| formula | space group | functional | remark | calculated bandgap energy [eV] | measured |
|---|---|---|---|---|---|
| TiMnCaN$_{3}$ | #9 | r²SCAN | - | 0.00 | - |
| Th$_{2}$Ag$_{2}$N$_{2}$TeSe | #160 | HSE | - | 0.90 | - |
| BiNi$_{2}$Mg | #143 | r2SCAN+rVV10 | - | 0.00 | - |
| Ti$_{2}$MnNiO$_{6}$ | #146 | r2SCAN+U | - | 2.17 | - |
| Ca$_{3}$AsP | #161 | r²SCAN | - | 1.84 | - |
| Co$_{9}$Ge$_{4}$B$_{2}$ | #121 | r²SCAN | - | 0.00 | - |
| Cr2Sn2S5 | P-1 | r2SCAN+rVV10 | - | 0.75 | - |
| GaCdAsS | #160 | HSE | - | 1.39 | - |
| Sr$_{5}$GeP$_{2}$ | #14 | r²SCAN | - | 0.72 | - |
| HfCa$_{4}$As$_{4}$ | #166 | r²SCAN | - | 0.43 | - |
| TiPtF$_{7}$ | #15 | HSE06+D3 | - | 2.73 | - |
| GeSe | #31 | HSE | - | 0.81 | GeSe (orthorhombic, Pnma): band gap = 1.1 eV (indirect) |
| CdAgTeI | #156 | G0W0 with spin-orbit coupling | - | 1.90 | - |
| CuAg$_{2}$AsS$_{4}$ | #121 | r²SCAN | - | 0.32 | - |
| NbAgSrO$_{4}$ | #1 | r²SCAN | - | 0.36 | - |
| AlScCa$_{3}$Sb$_{4}$ | #62 | r2SCAN+rVV10 | without spin-orbit coupling | 0.12 | - |
| NiCu$_{3}$O$_{5}$ | #2 | HSE | - | 1.03 | - |
| IrCaO$_{4}$ | #13 | HSE | - | 2.09 | - |
| CsNa7S20 | C2/c | HSE | - | 2.78 | - |
| Y$_{2}$Eu$_{2}$Se$_{5}$ | #55 | r²SCAN | - | 0.00 | - |
| CuY$_{3}$Te$_{5}$ | #63 | r²SCAN | - | 0.48 | - |
| Mn$_{8}$Ca$_{3}$NaSi$_{8}$ | #123 | r²SCAN | - | 0.00 | - |
| FeO | #142 | r2SCAN+U | - | 1.57 | - |
| Y2RuO7 | Cm | r2SCAN+rVV10 | - | 0.00 | - |